| compound | space group | case | theory | remark | result | experiment |
|---|---|---|---|---|---|---|
| tetragonal Nd5Ni2Sb (neodymium nickel antimonide) | I4/mcm | (100) surface plane, nonmagnetic calculation | r2SCAN | - | γ_surf 0.86 J/m2 | - |
| hexagonal Ti5CuSb3 (titanium copper antimonide) | P63/mcm | - | r2SCAN | - | elastic shear modulus 77 GPa; modulus of elasticity in tension 192 GPa | - |
| NiAs-type ScTe | P63/mmc | - | r2SCAN+rVV10 | - | volume per atom 25.3 Å³/atom | - |
| rhombohedral YSb3Te6 | R-3m | nonmagnetic calculation | r2SCAN+rVV10 | - | calculated electronic band gap 0.07 eV | - |
| GaGeTe | R-3m | - | r2SCAN+rVV10 | - | formation energy from the elements -0.28 eV per atom | - |
| ZrVAl | Amm2 | - | r2SCAN | - | total magnetic moment per atom 0.00 μ_B/atom | - |
| tetragonal DyCuOSe | P4/nmm | - | derived from a search for surface states (r2SCAN) | may differ on a face or cut of like energy; 4f levels left out | fraction of the bulk semilocal band gap retained at the surface 75 % | - |
| cubic RhAsPo | P213 | - | r2SCAN+rVV10 | - | volume per atom 20.8 Å³/atom | - |
| tetragonal BaNb7O9 (barium niobium oxide) | P4/mmm | neutral O-site vacancy (VO), O-rich | r2SCAN | - | ΔEf 5.54 eV | - |
| CuAu-I ordered InGaAs2 | P-4m2 | Zn replacing Ga (ZnGa) | the study of a defect (r2SCAN+rVV10, against HSE06's band edges) | - | energy of formation of the defect with the Fermi energy at the gap centre, in the growth limit that favours it 0.01 eV | - |
| tetragonal Pd4Ag5 intermetallic | I4/mmm | - | r2SCAN | - | volume per atom 16.1 Å³/atom | - |
| monoclinic KCuTiTe3 (potassium copper titanium telluride) | P21/m | - | r2SCAN+rVV10 | - | formation energy from the elements -0.81 eV per atom | - |
| pyrochlore Y2Ru2O7 | - | Cu interstitial (Cu_i) | r2SCAN | - | ΔV on adding one Cu atom 9.4 Å³; change in total magnetic moment of the cell on adding one Cu atom 0.09 μB | - |
| Pt31WS32 | Imm2 | - | r2SCAN | - | calculated electronic band gap 0.44 eV | - |
| tetragonal HfVGe (hafnium vanadium germanide) | I4/mmm | - | PBEsol | - | total magnetic moment per atom 0.00 μ_B/atom | - |
| tetragonal Fe2GeSi | P4/mmm | - | r2SCAN | - | incompressibility 236 GPa | - |
| Ni2GaSbO6 | R3 | - | r2SCAN | - | total magnetic moment per atom 0.00 μ_B/atom | - |
| NdRhIn2 | Cmcm | - | r2SCAN+rVV10 | - | incompressibility 94 GPa | - |
| tetragonal Co8Pd intermetallic | I4/mmm | single platinum impurity atom | r2SCAN | - | ΔH_sol(Pt) -0.56 eV; Pt solution enthalpy at saturation -0.09 eV; change in supercell volume due to one Pt atom 0.6 Å³ | - |
| hexagonal SrPd6Al4 intermetallic | P-6m2 | - | r2SCAN | - | incompressibility 127 GPa | - |
| monoclinic MgSnAsP(11-2) slab | Cc | - | r2SCAN | - | γ_surf 0.79 J/m2 | - |
| LaScCu2Si2 | P-3m1 | (0001) surface | r2SCAN | - | γ_surf 1.47 J/m2 | - |
| orthorhombic GdBiS3 (gadolinium bismuth sulfide) | Pnma | (101) surface plane, against: GaAs | HSE06, as a correction to r2SCAN+rVV10 | - | E_vac − E_VBM (HSE06) 6.49 eV; E_vac − EC (HSE06) 4.12 eV | - |
| matlockite (PbClF) | P4/nmm | - | r2SCAN+rVV10 | - | theoretical density 7.24 g/cm^3; decomposition energy (negative if stable) -47 meV/atom; energy of cohesion 3.86 eV per atom | density = 7.05 g/cm³ (tetragonal, 298 K) |
| rhombohedral Sr3PbNiO6 (strontium lead nickel oxide) | R-3c | (11-23) surface plane | r2SCAN | - | γ_surf 0.84 J/m2 | - |
| monoclinic MnIr5 intermetallic | P2/m | neutral Mn-site vacancy (VMn) | r2SCAN | - | change in total supercell magnetisation on introducing a vacancy 3.46 μB | - |
| tetragonal MgMnGe (magnesium manganese germanide) | P4/nmm | ion: Mn, by: vacancy, directions: 1 | a search for hops corrected in HSE06 (with a learned potential, which alone relaxed some or all structures) | - | Em(V_Mn) along the lowest-barrier path (HSE06) 0.96 eV | - |
| tetragonal Mg8Al intermetallic | I4/mmm | - | r2SCAN+rVV10 | - | total magnetic moment per atom 0.00 μ_B/atom | - |
| orthorhombic W2O5 (tungsten oxide) | Cmmm | - | r2SCAN | - | incompressibility 250 GPa | - |
| K4HfO4 | P-1 | - | r2SCAN | - | elastic shear modulus 15 GPa; modulus of elasticity in tension 41 GPa | - |
| monoclinic KCuZrTe3 (potassium copper zirconium telluride) | P21/m | - | HSE06 | - | calculated electronic band gap 0.45 eV | - |
| orthorhombic NaYIrO4 (sodium yttrium iridium oxide) | Pnma | - | r2SCAN | - | formation energy from the elements -2.12 eV per atom | - |